Calculated properties

orthorhombic YSc$_4$Hf [No. 38], Ta replacing Y, 1 of 6 replaced / r2SCAN / a-axis length 5.190 Å / unit-cell parameter b 3.312 Å / lattice parameter c 17.43 Å / average bond length at the dopant site (12 nearest neighbors) 3.225 Å / relative change in volume per atom -2.222 %
orthorhombic copper germanate, Pd replacing Ge, Pd doping level: 25% / r²SCAN+rVV10 (remark: not the ground state) / a-axis length 7.900 Å / unit-cell parameter b 2.947 Å / lattice parameter c 4.885 Å / relative change in volume per atom -2.790 %
calcium titanate-type magnesium aluminate, S replacing O (next to 2 Al and 2 Mg), 1 of 40 replaced / HSE06 / a-axis length 2.782 Å / unit-cell parameter b 9.209 Å / lattice parameter c 9.508 Å / average bond length at the dopant site (4 nearest neighbors) 2.197 Å / relative change in volume per atom 2.517 %
Co-åkermanite (Ca$_2$CoSi$_2$O$_7$), Na replacing Ca, 1 of 8 replaced / r2SCAN / a-axis length 7.810 Å / lattice parameter c 4.998 Å / average bond length at the dopant site (8 nearest neighbors) 2.695 Å / relative change in volume per atom -0.250 %